TaNbV2O10 in Amm2, +3% biaxial strain in the (001) plane; SevenNet-l3i5+D3(BJ) (machine-learned potential); E(ε) − E(0) 13.90 meV/atom; mean in-plane stress σ∥ (positive = tensile) 4.590 GPa
Ti-Ta-W-Mo compound TiTaW2Mo4 in P4/mmm, (001) plane strained biaxially by +0.75%; PBEsol; unit cell dimension a 4.489 Å; length of lattice vector c 6.257 Å; volumetric mass density 12.91 g/cc; average nearest-neighbor distance 2.733 Å; shortest Mo–neighbor distance in the first coordination shell 2.730 Å; longest Mo–X distance (X = first-shell neighbor) 2.741 Å
scandium indium nitride Sc3InN4 in C2/m, (001) plane strained biaxially by -1.5%; GLLB-SC; me* 0.49 m_0
HfCoNiSi2 in I-4m2, -0.75% biaxial strain in the (100) plane; PBE; D(E) averaged from about 0.2 eV below to about 0.2 eV above EF 0.529 states/eV per atom; spin polarization near EF 5.11 %; largest on-site spin moment 0.566 Bohr magnetons
2H-CuAlO2 in P63/mmc; PBEsol; calculated band gap Eg 1.96 eV
PCl3 in P63; SevenNet-l3i5+D3(BJ) (machine-learned potential); C44 2.92 GPa; νH 0.317
rutile TiO2 in P42/mnm, -3% biaxial strain in the (100) plane; LDA; E(ε) − E(0) 16.73 meV/atom; mean in-plane stress σ∥ (positive = tensile) -8.989 GPa
Li3V3S5Se in Cm, (001) plane strained biaxially by +1.5%; PET-OMAD-S (machine-learned potential); E(ε) − E(0) 3.060 meV/atom; mean in-plane stress σ∥ (positive = tensile) 2.193 GPa
copper scandium gallium oxide Cu4ScGa3O8 in P-3m1; PBEsol; heat of formation -1.64 eV atom⁻¹
Ga2Al2SbAs3 in P-4m2; PBEsol; C13 47.73 GPa; C33 100.1 GPa; C44 46.33 GPa; νH 0.260; Vickers hardness predicted by an empirical model 5.611 GPa; polycrystalline longitudinal elastic wave velocity vl 4.988 km/s
Sr2CoMoO6 in Fm-3m, at 2 GPa; PBE; net magnetization 0.30 μB per atom
GeZnO2 in R-3m; PBE+rVV10L; calculated direct gap Eg,dir 0.616 eV
titanium sulfide TiS2 in P-3m1; LDA; lowest zone-center optical phonon frequency (negative if imaginary) 191.3 1/cm
lanthanum yttrium oxide La3YO6 in P3m1, -2% uniaxial strain parallel to [1-100]; PBE; average strain perpendicular to the loading direction 1.009 %
tin hafnium nitride SnHf2N4 in Imma; PBE; heat of formation -0.94 eV atom⁻¹
Mn-Ir-Cu compound Mn2IrCu in C2/m; PBE; largest on-site spin moment 2.603 Bohr magnetons